Calculated properties

Task: estimate the r²SCAN result for monoclinic MgTa6C3S6 (C2/m, monoclinic).
Answer: volume 16 Å³ per atom

Task: estimate the r²SCAN result for Hf4FeCo3 (I4/mmm).
Answer: volume 16 Å³ per atom

Q: What does r²SCAN give for rhombohedral Cs8Ga11Cl (R-3c, rhombohedral)?
A: The volume is 37 Å³ per atom.

Q: What does r²SCAN+rVV10 give for orthorhombic La3HfSe6 (Pnnm, orthorhombic)?
A: The volume is 26 Å³ per atom.